Within transition-state theory on r2SCAN+rVV10, a single W adatom on Cu(111) under 3% of biaxial tension (remark: not checked against measurements; only a scale, as the barrier is under 3 kT) is found to have a hopping rate per path in the easiest direction at 25 °C of 7.4e+11 s⁻¹, a hopping rate per path in the easiest direction at 100 °C of 8.5e+11 s⁻¹, a hopping rate per path in the easiest direction at 250 °C of 1e+12 s⁻¹ and a hopping rate per path in the easiest direction at 400 °C of 1.1e+12 s⁻¹. a single Cu adatom on Mo(110) with Sn in a quarter of its top layer was studied in transition-state theory on PBEsol with r2SCAN+rVV10's prefactor (remark: not checked against measurements; the added element's arrangement is assumed), where its hopping rate per path in the easiest direction at 25 °C equals 4.8 s⁻¹, its hopping rate per path in the easiest direction at 100 °C equals 1100 s⁻¹, its hopping rate per path in the easiest direction at 250 °C equals 550000 s⁻¹ and its hopping rate per path in the easiest direction at 400 °C equals 1.7e+07 s⁻¹.